interstitial H near the interface of Si3N4 on the polar faces of GaN, 5.4 Å into the GaN from interface 2, the N face, (000-1), of GaN against Si3N4, bonded to 1 Ga + 1 N at charge +1, bonded to 3 Ga at charge -1 by DFT (r2SCAN) (remark: one site in one model; shallow levels aren't counted) => stable charge with the Fermi level at the VBM of GaN 1 e, stable charge with the Fermi level at the CBM of GaN -1 e
near-interface H_i at the GaN(0001)/pseudomorphic Al0.25Ga0.75N interface, 5.0 Å into the Al0.25Ga0.75N from interface 1, the Ga face, (0001), of GaN against Al0.25Ga0.75N, bonded to 1 N at charge +1, bonded to 1 Al + 2 Ga at charge -1 by TASK (remark: one site in one model; shallow levels aren't counted) => stable charge with the Fermi level at the VBM of GaN 1 e, stable charge with the Fermi level at the CBM of GaN -1 e
Ga vacancy near the interface of Al2O3 on GaN(0001), 4.2 Å into the GaN from interface 2, the N face, (000-1), of GaN against Al2O3, at a site bonded to 4 N by hybrid DFT (HSE06) (remark: one site in one model; shallow levels aren't counted; the defect moves or rebonds away from this site; includes a wider rearrangement of the stack) => stable charge with the Fermi level at the VBM of GaN 4 e, stable charge with the Fermi level at the CBM of GaN -3 e
H interstitial near where SiO2 meets the (1-100) face of GaN, 5.7 Å into the GaN from interface 1, bonded to 1 Ga + 1 N at charge +1, bonded to 3 Ga at charge -1 by HISS (remark: one site in one model; shallow levels aren't counted) => stable charge with the Fermi level at the VBM of GaN 1 e, stable charge with the Fermi level at the CBM of GaN -1 e